formula  space group  functional  cell volume per atom [Å^3/atom]
Sr2ThS3  P-3m1  DFT-PBEsol  24.8